{"compound": "one Cd atom on free-standing pristine monolayer InSe", "method": "rev-vdW-DF2 on r2SCAN+rVV10 geometries", "remark": "the same calculation in r2SCAN+rVV10 missed its lab check", "E_bind at the most favourable binding site, free-atom reference, positive when bound [eV]": 0.14, "ΔETS for atom permeation, referenced to the gas-phase atom [eV]": 1.55}
{"compound": "cubic Cu", "space_group": "#225", "system": "W_Cu–Cl_Cu defect pair, separated by 4.55 Å, their lattice sites by 4.37 Å, 2 host atoms adjacent to both, 108-site supercell", "method": "RPBE on rescaled r2SCAN geometries", "remark": "the same calculation in r2SCAN missed its lab check on indium's pairs in Cu and Ag", "pair binding energy (positive when binding is favorable) [eV]": 0.106}
{"compound": "one Ni atom on free-standing monolayer 1H-MoS2 with a vacancy of one Mo and three of its S neighbours (cut from the upper face)", "method": "RPBE on r2SCAN+rVV10 geometries", "remark": "the same calculation in r2SCAN+rVV10 missed its lab check", "E_bind at the most favourable binding site, free-atom reference, positive when bound [eV]": 4.71, "energy of the lowest-energy site referenced to the adatom on the pristine sheet [eV]": -2.06}
{"compound": "one Fe atom on free-standing monolayer 1H-WSe2 with a vacancy of one W and all its six Se neighbours", "method": "HSE06+rVV10 on r2SCAN+rVV10 geometries", "remark": "the same calculation in r2SCAN+rVV10 missed its lab check; the empty opening is metastable", "E_bind at the most favourable binding site, free-atom reference, positive when bound [eV]": 4.94, "energy of the lowest-energy site referenced to the adatom on the pristine sheet [eV]": -4.59}
{"compound": "Mo", "space_group": "Im-3m", "system": "Al-O pair (Al on Mo's site and interstitial O), 108-site supercell, 3.34 Å apart, sharing 2 host neighbours, O beside 4 Mo", "method": "PBEsol on rescaled r2SCAN geometries", "remark": "not checked against measurements; the interaction reaches far, so further shells and periodic images may matter", "pair binding energy (positive when binding is favorable) [eV]": 0.148}
{"compound": "single Ir atom on free-standing pristine h-BN monolayer", "method": "RPBE on r2SCAN+rVV10 geometries", "remark": "the same calculation in r2SCAN+rVV10 missed its lab check", "E_bind at the most favourable binding site, free-atom reference, positive when bound [eV]": 0.23, "ΔETS for atom permeation, referenced to the gas-phase atom [eV]": 4.77}
{"compound": "isolated Pd atom on free-standing monolayer octahedral (1T) PtSe₂ with one Pt site vacant", "method": "rev-vdW-DF2 on r2SCAN+rVV10 geometries", "remark": "the same calculation in r2SCAN+rVV10 missed its lab check; a much deeper state that heals the lattice may be missing", "E_bind at the most favourable binding site, free-atom reference, positive when bound [eV]": 4.32, "energy of the lowest-energy site referenced to the adatom on the pristine sheet [eV]": -1.89}
{"compound": "one W atom on free-standing monolayer 1T-HfSe2 with two Se vacancies, one in each face and as close as they can be", "method": "rev-vdW-DF2 on r2SCAN+rVV10 geometries", "remark": "the same calculation in r2SCAN+rVV10 missed its lab check; includes a lasting relaxation of the sheet; the empty opening is metastable", "E_bind at the most favourable binding site, free-atom reference, positive when bound [eV]": 5.71, "energy of the lowest-energy site referenced to the adatom on the pristine sheet [eV]": -0.79}
{"compound": "one copper atom on an unsupported GaSe monolayer with one selenium vacancy on the upper side", "method": "HSE06+rVV10 on r2SCAN+rVV10 geometries", "remark": "the same calculation in r2SCAN+rVV10 missed its lab check", "E_bind at the most favourable binding site, free-atom reference, positive when bound [eV]": 2.80, "ΔETS for atom permeation, referenced to the gas-phase atom [eV]": -1.37, "energy of the lowest-energy site referenced to the adatom on the pristine sheet [eV]": -2.00, "saddle-point energy for permeation through the sheet, relative to an adatom on the pristine sheet [eV]": -0.57}
{"compound": "one titanium atom on free-standing monolayer 1H-TaS₂ with oxygen in place of one sulfur of the upper face", "method": "rev-vdW-DF2", "remark": "the same calculation in r2SCAN+rVV10 missed its lab check", "E_bind at the most favourable binding site, free-atom reference, positive when bound [eV]": 7.01, "ΔETS for atom permeation, referenced to the gas-phase atom [eV]": -3.60, "energy relative to bulk Ti at its deepest site [eV]": -1.63, "saddle-point energy for Ti permeation through the sheet, relative to bulk Ti [eV]": 1.78, "energy of the lowest-energy site referenced to the adatom on the pristine sheet [eV]": -0.43, "saddle-point energy for permeation through the sheet, relative to an adatom on the pristine sheet [eV]": 2.98}
{"compound": "single Zn atom adsorbed on unsupported monolayer h-BN with an O-substituted B vacancy (3 rim sites occupied by O)", "method": "HSE06+rVV10 on r2SCAN+rVV10 geometries", "remark": "the same calculation in r2SCAN+rVV10 missed its lab check", "E_bind at the most favourable binding site, free-atom reference, positive when bound [eV]": 0.15, "ΔETS for atom permeation, referenced to the gas-phase atom [eV]": 5.13, "energy of the lowest-energy site referenced to the adatom on the pristine sheet [eV]": -0.01, "saddle-point energy for permeation through the sheet, relative to an adatom on the pristine sheet [eV]": 5.27}
{"compound": "one Ga atom on free-standing monolayer 1H-WSe2 with a vacancy of one W and all its six Se neighbours", "method": "rev-vdW-DF2 on r2SCAN+rVV10 geometries", "remark": "the same calculation in r2SCAN+rVV10 missed its lab check; the empty opening is metastable", "E_bind at the most favourable binding site, free-atom reference, positive when bound [eV]": 5.25, "energy of the lowest-energy site referenced to the adatom on the pristine sheet [eV]": -4.49}
{"compound": "one platinum atom on free-standing monolayer 1H-WSe₂ with oxygen in place of one selenium of the upper face", "method": "HSE06+rVV10 on r2SCAN+rVV10 geometries", "remark": "the same calculation in r2SCAN+rVV10 missed its lab check", "E_bind at the most favourable binding site, free-atom reference, positive when bound [eV]": 2.57, "ΔETS for atom permeation, referenced to the gas-phase atom [eV]": -0.18, "energy of the lowest-energy site referenced to the adatom on the pristine sheet [eV]": 0.01, "saddle-point energy for permeation through the sheet, relative to an adatom on the pristine sheet [eV]": 2.40}
{"compound": "single Re atom on freestanding graphene with a double vacancy", "method": "rev-vdW-DF2 on r2SCAN+rVV10 geometries", "remark": "the same calculation in r2SCAN+rVV10 missed its lab check; a second code binds it more weakly", "E_bind at the most favourable binding site, free-atom reference, positive when bound [eV]": 8.02, "ΔETS for atom permeation, referenced to the gas-phase atom [eV]": -6.39}
{"compound": "Ti single atom on defective free-standing 1H-WSe₂ monolayer with one missing W atom", "method": "r2SCAN+rVV10", "remark": "this method missed its lab check", "E_bind at the most favourable binding site, free-atom reference, positive when bound [eV]": 11.27, "energy relative to bulk Ti at its deepest site [eV]": -6.40, "energy of the lowest-energy site referenced to the adatom on the pristine sheet [eV]": -9.73}
{"compound": "Re single atom on defective free-standing 1H-MoSe₂ monolayer with one missing Mo atom", "method": "rev-vdW-DF2 on r2SCAN+rVV10 geometries", "remark": "the same calculation in r2SCAN+rVV10 missed its lab check; a second code binds it more weakly", "E_bind at the most favourable binding site, free-atom reference, positive when bound [eV]": 12.04}